{"compound": "(110) NbTa2ZrN4 surface", "space_group": "P4mm", "system": "thickness t = 8.8 Å", "method": "PBEsol", "γ_surf [J/m2]": 1.39}
{"compound": "thortveitite-type Sc2Ge2O7", "space_group": "C2/m", "system": "As substituting for Ge, 1 in 8", "method": "MACE-MPA-0 (machine-learned potential)", "substitution energy E_sub [eV]": 1.62}
{"compound": "Ti2Sc2Ge2N", "space_group": "I4/mmm", "method": "LDA", "remark": "doubtful: it includes the strain energy of another functional's geometry", "formation energy per atom [eV atom⁻¹]": -1.27}
{"compound": "ZrZn2F8", "space_group": "C2/m", "method": "SCAN+rVV10", "conduction-band effective mass [m_e]": 0.72}
{"compound": "(110) Ca2NH surface", "space_group": "Fd-3m", "system": "thickness t = 8.8 Å", "method": "LDA", "remark": "doubtful: it includes the strain energy of another functional's geometry", "γ_surf [J/m2]": 1.36}
{"compound": "(001) SnBa3Cl2 surface", "space_group": "Immm", "system": "thickness t = 13.7 Å", "method": "HSE06", "remark": "doubtful: this k-mesh is coarse for a metal", "IP [eV]": 1.73}
{"compound": "(010) AlCuNi surface", "space_group": "Cmcm", "system": "thickness t = 11.7 Å", "method": "HSE06", "remark": "doubtful: it includes the strain energy of another functional's geometry", "γ_surf [J/m2]": 2.07}
{"compound": "MnK6Te4", "space_group": "P63mc", "system": "neutral missing Te atom (7-fold site), 44-atom supercell, elemental reference states", "method": "PET-OMat-S (machine-learned potential)", "E_f [eV]": 3.22}
{"compound": "PdZrSb", "space_group": "Pnma", "system": "neutral antisite Zr on the Pd sublattice, simulation box of 24 atoms", "method": "r²SCAN+SOC", "near-Fermi-level density of states (DOS, window half-width ≈ 0.4 eV) [states/eV per atom]": 0.538}
{"compound": "(110) Ir4Mg surface", "space_group": "I4/m", "system": "thickness t = 17.2 Å", "method": "PBEsol", "E_vac − E_F [eV]": 5.22}
{"compound": "W3NbS6Se2", "space_group": "P-6m2", "method": "PBEsol+DMFT", "largest long-lived d-shell local moment in the paramagnetic state [μB]": 0.227, "largest instantaneous d-shell magnetic moment [μB]": 1.706}
{"compound": "AlCoV2", "space_group": "I4/mmm", "system": "neutral missing vanadium atom (next to 5 Al, 4 Co and 5 V), simulation box of 32 atoms", "method": "r2SCAN", "near-Fermi-level density of states (DOS, window half-width ≈ 0.4 eV) [states/eV per atom]": 0.710, "spin polarisation in the vicinity of the Fermi level [%]": 2.10, "highest spin moment of any atom [μB]": 0.930}
{"compound": "MoB", "space_group": "C2/c", "system": "substitutional Ru impurity at the Mo site, site fraction 1/14", "method": "r2SCAN", "near-Fermi-level density of states (DOS, window half-width ≈ 0.4 eV) [states/eV per atom]": 0.421}
{"compound": "BaZrP2", "space_group": "R-3m", "system": "(11-20) surface, 7.8 Å film", "method": "PBEsol", "electron affinity (EA) [eV]": 3.15}
{"compound": "Sn2TaHf2Se10", "space_group": "C2/m", "system": "ultrathin sheet, 1-layer", "method": "r²SCAN+D3(BJ)", "formation energy per atom [eV atom⁻¹]": -0.87}
{"compound": "Pd2AuSi4", "space_group": "R-3m", "system": "Ge substituting for Si (7-fold site), 1 in 28", "method": "AM05", "remark": "doubtful: it includes the strain energy of another functional's geometry", "substitution energy E_sub [eV]": 0.29}